| formula | symmetry | case | functional | remark | result |
|---|---|---|---|---|---|
| amorphous In-Ga-Zn oxide (In:Ga:Zn = 1:3:2) | - | In atom (neighbours O at 2.05, 2.06 and 2.21 Å; H at 1.73 Å; nearest metal Ga at 3.05 Å; 1.73 Å from the defect) at interstitial H (charge -1; as H on metal; nearest metals In at 1.7 Å, Zn at 1.9 Å, Ga at 2.3 Å, Ga at 2.9 Å and In at 3.3 Å) | HSE06 on r2SCAN geometries | such values missed their lab check, which had only other elements; a learned potential made the glass; usually not the lowest form at this charge | nuclear quadrupole interaction constant C_Q(¹¹⁵In) 400 MHz; η (EFG) 0.86 |
| cubic indium oxide | - | gallium incorporated on the indium sublattice (GaIn), charge +1, spin 1/2, on the In site with 6 O at a mean 2.18 Å, about C1 symmetry, nucleus: O with 1 Ga at 2.13 Å and 2 In at 2.23 to 2.34 Å, with the most spin | DD-PBE0 on HSE06 geometries | - | ¹⁷O isotropic hyperfine coupling constant -41.0 MHz; axial component of the ¹⁷O hyperfine tensor, (A∥ − A_iso)/2 -112 MHz; e²qQ/h for ¹⁷O -12.5 MHz; site spin magnetisation (Voronoi-cell integration) 0.741 electrons |
| Al₇BN₈ | Cm, no. 8 | interstitial oxygen atom (Oᵢ), chemically ordered alloy | DD-RSH-CAM | a lower state may be missing; the guest may have taken a host atom's site; this method missed its lab check on levels | emission linewidth at 300 K for electron capture by the +1 charge state 0.87 eV |
| Cl_O in amorphous In-Ga-Zn-O (In:Ga:Zn = 1:3:6) | - | n-type limit (E_F at the CBM), ½Cl₂ and ½O₂ reservoirs, O site with pre-defect bonds to Zn of 1.93, 1.98, 2.00 and 2.11 Å | HSE06 | a learned potential made the glass; not checked against measurements; one site in one model | charged-state formation energy (q = +1) 1.28 eV; charged-state formation energy (q = -1) 3.20 eV |
| gaseous WPhF5 | - | name: pentafluoro(phenyl)tungsten | ωB97X-D3(BJ) | - | ZPE 2.815 eV |
| the aqueous conversion of [In(NH2OH)(OH)(H2O)4]²⁺ (octahedral, singlet, ligand bound by 1 O on N, protonated at amine N) to [In(NH2OH)(OH)(H2O)5]²⁺ (pentagonal bipyramidal, singlet, ligand bound by 1 amine N, protonated at O on N) | - | balanced by liquid water; ligand, in any protonation state: hydroxylamine | ωB97M-V/SMD//B3LYP-D4 with no outer waters | not checked against measurements | change in standard Gibbs free energy at 25 °C 22.6 kJ/mol |
| model SiOCH: methylated a-SiO₂, 2.8 Si-CH₃ nm⁻², 1.4 OH nm⁻² | - | reaction Ru(tmm)(CO)3 → Ru(tmm)(CO)2* + CO (Ru(tmm)(CO)3 = tricarbonyl(trimethylenemethane)ruthenium) at a full inhibitor layer of acetic acid (bound by AcOH + OH* → C2H3O2* + H2O; 0.7 per nm²), in-plane cell area 1.45 nm², pressure of the gas 10 Pa | transition-state theory on r2SCAN+rVV10 | not checked against measurements; one patch of a glass that a learned potential made; the slab may have a lower form; with estimated vibrations | E_a,des of the gaseous product at 250 °C (Arrhenius) 0.11 eV; log10(A_des / s⁻¹) for the gaseous product at 250 °C 14.0; log10 of the rate coefficient for desorption of the gaseous product in s⁻¹ at 250 °C 12.9 |
| reaction NiO(g) + e⁻ → Ni⁺(g) + O⁻(g) + e⁻ | - | - | r2SCAN-D4//ωB97X-D3(BJ) | not checked against measurements; the double hybrid and the other functionals disagree | thermochemical threshold E_th(0 K) 11.08 eV |
| Cu at the Σ7 (0001) twist grain boundary in hcp Ru | - | 0.75 solute atoms per nm² | RPBE | the same calculation in r2SCAN missed its lab check | min. E_seg, E(most stable segregation site) − E(most stable site in bulk Ru) -0.55 eV |
| copper dialuminide | I4/mcm, no. 140 | interstitial hydrogen atom (Hᵢ), at 1 bar H₂, assuming no compound formation | RPBE on rescaled r2SCAN geometries | not checked against measurements | log10 of the hydrogen solubility (atoms per host atom) at 100 °C -9.6; log10 of the hydrogen solubility (atoms per host atom) at 400 °C -6.7; log10 of the hydrogen solubility (atoms per host atom) at 800 °C -5.3 |
| otherwise clean Si₀.₅Ge₀.₅(001)-(2×1) strained to the Si lattice constant (−2.0%) | - | reaction Cl* + H* → HCl(g) (recombinative desorption) at neighbouring atoms of two dimers in one row (Ge-Cl and Ge-H), in-plane supercell area 2.36 nm² | r2SCAN+rVV10 | one random arrangement of the alloy; the saddle may be that of another motion | ZPE contribution to the activation energy -0.03 eV |
| C dangling bond (backed by three Si, a C adatom over a second-layer C) near the interface of SiO2 on the polar faces of 4H-SiC | - | 0.4 Å into the a-SiO₂ from interface 1, (0001) Si face of 4H-SiC in contact with SiO₂ | HISS | one site in one model; the same calculation in HSE06 missed its lab check | defect level (+1/0) above E_V of 4H-SiC 2.84 eV |
| Si(OMe)4 adsorbed on bare Cu(111) | - | molecular adsorption, coverage 1.14 nm⁻² | r2SCAN+rVV10 | - | d_min(O_ads-Cu_surf) 2.25 Å; largest Δr(C–O) upon adsorption 0.022 Å; largest Δr(Si–O) upon adsorption 0.020 Å |
| otherwise H-covered Ge(001)-2×1, strained by −3.0% in its plane | - | reaction Cl* + H* → HCl(g) (recombinative desorption) with one atom from each of two neighbouring top atoms that aren't dimerised (GeH-Cl and GeH-H), 2.41 nm² cell | rev-vdW-DF2//r2SCAN+rVV10 | r2SCAN+rVV10 missed its lab check on barriers; a lower path may exist | barrier height 1.64 eV; reverse barrier height with respect to the products in their adsorbed state 1.33 eV |
| amorphous InGaZnO4 (cooled at 270 K/ps) | - | Zn atom (bonded to 4 O; 2.45 Å from the defect) at an O vacancy holding one H (charge +1; as H on metal; the missing O was bonded to 1 In, 1 Ga and 2 Zn; nearest metals Ga at 1.9 Å, In at 2.2 Å, Zn at 2.3 Å, Zn at 2.5 Å and Zn at 3.6 Å) | r²SCAN | such values missed their lab check; a learned potential made the glass; includes a lasting rearrangement of the glass; the sign means little, as η is near 1 | ⁶⁷Zn quadrupole coupling constant (C_Q) 21.1 MHz; η (EFG) 0.94 |
| In-Zn-O in the amorphous phase (In:Zn at. ratio 1:3) | - | Zn atom (bonded to 4 O; 2.40 Å from the defect) at interstitial H (charge -1; as H on metal; nearest metals In at 2.0 Å, In at 2.1 Å, Zn at 2.4 Å, Zn at 2.6 Å and Zn at 2.7 Å) | r²SCAN | such values missed their lab check; a learned potential made the glass; usually not the lowest form at this charge | ⁶⁷Zn quadrupole coupling constant (C_Q) -25.3 MHz; η (EFG) 0.88 |
| a-InGaZnO (In:Ga:Zn = 3:1:2) | - | In atom (neighbours O at 2.07, 2.12, 2.15, 2.23 and 2.28 Å; nearest metal In at 3.28 Å; 3.01 Å from the defect) at an O vacancy (charge +2; the missing O was bonded to 3 In and 1 Zn; nearest metals Zn at 1.9 Å, In at 1.9 Å, In at 2.6 Å, In at 2.9 Å and In at 3.0 Å) | LAK on r2SCAN geometries | such values missed their lab check, which had only other elements; a learned potential made the glass | nuclear quadrupole interaction constant C_Q(¹¹⁵In) 278 MHz; η (EFG) 0.36 |
| anatase cell of 8 TiO₂ units with scandium replacing 1 of the titanium atoms and 1 Li in the interstices | - | minimum-energy configuration among those examined, no residual stress, sp. gr. P1, anatase parent-cell axes (a ≤ b), monodomain at constant strain and 0 K | r2SCAN+rVV10 with PBEsol's Born charges and ε∞ | this method missed its lab check; functionals give different space groups; the cell is polar, so this may be a frozen ferroelectric's response | effective dielectric constant along the b axis over a ±1 MV/cm field range 102; electric-field-induced polarisation at 1 MV/cm along the stiffer of +b and −b 7.92 μC/cm²; dielectric energy density at 1 MV/cm applied in the less easily polarised sense of the b axis 3.17 J/cm³; b-axis polarisation at 1 MV/cm relative to zero field (softer sense) 9.91 μC/cm²; energy storage density at 1 MV/cm along b, in the softer direction 3.18 J/cm³ |
| amorphous In-Ga-Zn oxide (In:Ga:Zn = 1:1:2) | - | O atom (neighbours Ga at 1.88 Å (which has 4 O), Zn at 1.88 Å (3 O), Zn at 2.02 Å (4 O); 3.17 Å from the defect) at an O vacancy (charge +1; the missing O was bonded to 3 In and 1 Zn; nearest metals In at 2.0 Å, Zn at 2.0 Å, In at 2.4 Å, In at 2.8 Å and Zn at 3.7 Å) | r²SCAN | not checked against measurements; a learned potential made the glass; this form is never the stable one in HSE06 | isotropic ¹⁷O hyperfine constant a_iso -50.2 MHz; ¹⁷O hyperfine principal value (smallest in magnitude) -40.0 MHz; intermediate-magnitude principal value of the ¹⁷O hyperfine tensor -40.2 MHz; largest-magnitude ¹⁷O A-tensor principal component -70.4 MHz |
| gas-phase ion-pair formation e⁻ + PH(NMe2) → PH⁻ + NMe2⁺ + e⁻ | - | - | CCSD(T)//ωB97X-D3(BJ) | not checked against measurements; a ground state's spin is unsure; the ion is taken intact, though it has a lower isomer | thermochemical threshold E_th(0 K) 10.88 eV |
| V_O near the a-HfO₂/a-InGa₃Zn₂O₈ interface | - | site in the amorphous HfO₂ film, 0.9 Å off interface 2, bonds to 2 hafnium and 1 zinc | TASK | one site in one model; not converged with the cell's size; a lower structure may be missing; the same calculation in HSE06 missed its lab check | U_eff (q = +1) -0.74 eV |
| a-InGaZnO (In:Ga:Zn = 2:2:1) | - | O atom (bonded to 1 Ga and 2 Zn; 3.76 Å from the defect) at interstitial H (charge +1; as a hydroxyl; nearest metals Zn at 2.4 Å, In at 2.4 Å, Zn at 2.6 Å, Ga at 2.7 Å and Zn at 2.9 Å) | HSE06 on r2SCAN geometries | such values missed their lab check; a learned potential made the glass | NQCC C_Q for ¹⁷O 3.28 MHz |
| gaseous TiH3(SH) | - | name: trihydrido(sulfanyl)titanium | ωB97M-V//ωB97X-D3(BJ) | - | Ti-centred 3d character of the orbital holding the additional electron in the structurally relaxed anion 93 %; weight of the relaxed anion's excess-electron orbital outside the span of the occupied free-atom shells 5 %; r_rms (added-electron orbital, anion at its optimized geometry) 1.1 Å |
| adsorbate-free monoclinic ZrO₂(-111) surface | - | ordered monolayer of the alcohol C18H38O (R-OH → RO* + H*, R = octadecyl, H* on a surface anion), grafting density 4.51 molecules/nm², 2 per simulation cell | BEEF-vdW on rev-vdW-DF2 geometries | this kind of calculation missed its lab check; such changes were mostly too negative; protons moved, so the layer isn't quite the equation's product | work function shift ΔΦ on coating (vacuum-level step, excluding band bending) -1.17 eV |